Simulation summary

crystal  space group  system  method  remark  result
cobalt disilicide (CoSi2)  Fm-3m  fluorite-type structure, under a constant hydrostatic pressure of 8 GPa, in shear on (001) along [110], other stresses relaxed, stress and strain counted from the hydrostatic state  RPBE  the structure may change to another form before the highest stress; past the first instability in r2SCAN  shear force per unit deformed area at 31.5% shear strain 24.5 GPa; shear force per unit deformed area at 35% shear strain 25.2 GPa; shear force per unit deformed area at 38.5% shear strain 24.6 GPa
trisilicon tetranitride (Si3N4)  P6_3/m  β-Si3N4 type, pure shear stress on the (11-20) plane in the [0001] direction  DFT-r2SCAN  -  shear force per unit deformed area at 1.4% shear strain 1.54 GPa; shear force per unit deformed area at 3.5% shear strain 3.84 GPa; shear force per unit deformed area at 7% shear strain 7.58 GPa; shear force per unit deformed area at 10.5% shear strain 11.1 GPa; shear force per unit deformed area at 14% shear strain 14.5 GPa; shear force per unit deformed area at 17.5% shear strain 17.6 GPa
gallium monoarsenide (GaAs)  F-43m  ordered Be-for-Ga substitution (1 per 8 Ga sites), neutral Ga7BeAs8 supercell, space group F-43m, (111)[11-2] shear, all other stress components relaxed  DFT-r2SCAN  -  shear force per unit deformed area at 21% shear strain 5.18 GPa; shear force per unit deformed area at 24.5% shear strain 5.67 GPa; shear force per unit deformed area at 28% shear strain 6.06 GPa; shear force per unit deformed area at 31.5% shear strain 6.37 GPa; shear force per unit deformed area at 35% shear strain 6.60 GPa; shear force per unit deformed area at 38.5% shear strain 6.70 GPa
carborundum (SiC)  F-43m  under (111)[1-10] shear, all other stress components relaxed  RPBE  -  shear force per unit deformed area at 42% shear strain 27.9 GPa